First-principles data

r2SCAN+rVV10 run on P63/mmc V2AlC(10-10) on F-43m NbFeSb(110) finished: closest atomic contact across the interface = 2.37 Å, interface dipole = 0.26 eV